At the r2SCAN level, the (101) surface of Cr2P [Pnma] shows a surface energy γ of 1.38 J m-2. According to r2SCAN, the (0001) face of Fe$_3$Pt$_4$ intermetallic [R3] has a surface energy γ of 1.71 J m-2. At the r²SCAN+rVV10 level, a (101)-oriented VSCl surface [C2/m] shows a surface energy γ of 0.33 J m-2. According to r2SCAN, the (130) surface of Be3Al6GeSi2N12 [Pc] (remark: may be polar) has a surface energy γ of 2.34 J m-2. At the r²SCAN+rVV10 level, a (114)-oriented ZnCuAgGeTe$_4$ surface [I$\bar{4}$] shows a surface energy γ of 0.53 J m-2. According to r²SCAN+rVV10, a (211)-oriented BaSO$_4$ surface [P4/nmm] has a surface energy γ of 0.31 J m-2. According to r2SCAN, a (103)-oriented AlBN$_2$ surface [I$\bar{4}$2d] has a surface energy γ of 2.42 J m-2. According to PBEsol, a (105)-oriented Sn$_3$Zn$_{11}$Ge$_4$Sb$_2$Te$_{10}$ surface [I$\bar{4}$m2] has a surface energy γ of 0.53 J m-2. According to r2SCAN, the (12-32) surface of CaGaBr3 [R-3c] (remark: perhaps lowered by a distortion) has a surface energy γ of 0.15 J m-2. At the PBEsol level, the (015) face of manganese thorium nitride MnTh$_2$N$_3$ [Immm] shows a surface energy γ of 1.72 J m-2. According to r2SCAN, the (011) surface of PrH3 [Pnnm] has a surface energy γ of 0.58 J m-2. At the r2SCAN level, the (113) surface of TaNbMn4Sn2 [P4/mmm] shows a surface energy γ of 1.51 J m-2. According to r2SCAN, the (101) surface of V12Cu3Ga4AlN4 [P1] has a surface energy γ of 2.44 J m-2. At the r2SCAN level, a (211)-oriented Cu3Au-type Pt$_3$Hf surface shows a surface energy γ of 2.34 J m-2. According to r2SCAN, the (114) face of RuCuZn$_2$ intermetallic [I4/mmm] has a surface energy γ of 1.66 J m-2. At the r2SCAN level, the (20$\bar{2}$1) face of iron germanide Fe$_3$Ge [P6$_3$/mmc] shows a surface energy γ of 1.86 J m-2.